With transition-state theory with Eckart tunneling on ωB97M-V//ωB97X-D3(BJ), we obtain for the gas-phase proton-transfer reaction BHBr2 + H2 → BH2Br + HBr (remark: this method missed its lab check on rates) a log₁₀[k_∞(100 °C)/(cm³ molec⁻¹ s⁻¹)] of -28.6, a log₁₀[k_∞(200 °C)/(cm³ molec⁻¹ s⁻¹)] of -25.0, a log₁₀[k_∞(300 °C)/(cm³ molec⁻¹ s⁻¹)] of -22.7 and a log₁₀[k_∞(400 °C)/(cm³ molec⁻¹ s⁻¹)] of -21.0.
Calculations on the gas-phase formation of HfClF3 and BCl2F from HfF4 and BCl3 via ligand exchange with transition-state theory with Eckart tunneling on CCSD(T)//ωB97X-D3(BJ) (remark: not checked against measurements; overstated, as the saddle lies below the reactants; its basis overbinds saddles with such heavy atoms, so the barrier is probably too low) yield a log₁₀[k_∞(100 °C)/(cm³ molec⁻¹ s⁻¹)] of -12.2, a log₁₀[k_∞(200 °C)/(cm³ molec⁻¹ s⁻¹)] of -12.5, a log₁₀[k_∞(300 °C)/(cm³ molec⁻¹ s⁻¹)] of -12.7 and a log₁₀[k_∞(400 °C)/(cm³ molec⁻¹ s⁻¹)] of -12.8.
With transition-state theory with Eckart tunneling on ωB97M-V//ωB97X-D3(BJ), we obtain for the gas-phase ligand exchange MoHCp(CO)3 + AlCl3 → MoHCl(CO)3 + AlCpCl2 (remark: not checked against measurements; in ωB97M-V at 300 °C it's limited by the products' separation, so only an upper bound) a log₁₀[k_∞(100 °C)/(cm³ molec⁻¹ s⁻¹)] of -34.5, a log₁₀[k_∞(200 °C)/(cm³ molec⁻¹ s⁻¹)] of -28.8, a log₁₀[k_∞(300 °C)/(cm³ molec⁻¹ s⁻¹)] of -25.1 and a log₁₀[k_∞(400 °C)/(cm³ molec⁻¹ s⁻¹)] of -22.4.
Calculations on the gas-phase reaction WCl5 + SiH3OH → W(OSiH3)Cl4 + HCl (second reactant: a molecular model of a lone silanol, in its smallest model; surface modeled: silica) with transition-state theory with Eckart tunneling on r²SCAN-D4//ωB97X-D3(BJ) (remark: not checked against measurements; strong spin-orbit coupling is left out) yield a log₁₀[k_∞(100 °C)/(cm³ molec⁻¹ s⁻¹)] of -13.5, a log₁₀[k_∞(200 °C)/(cm³ molec⁻¹ s⁻¹)] of -13.7, a log₁₀[k_∞(300 °C)/(cm³ molec⁻¹ s⁻¹)] of -13.8 and a log₁₀[k_∞(400 °C)/(cm³ molec⁻¹ s⁻¹)] of -13.8.